Q: What does DFT (r2SCAN) give for ScGa [Pnma] (at the lattice parameters of ScSi)?
A: The electronic density of states near the Fermi level (within about 0.2 eV) is 0.683 states/eV per atom, the G_Hill is 57.35 GPa, the Young's modulus E in the Hill approximation is 148.8 GPa, the Voigt-Reuss-Hill Poisson ratio ν_VRH is 0.297, the polycrystalline P-wave velocity is 6.137 km s⁻¹ and the aggregate shear-wave velocity VS is 3.298 km s⁻¹.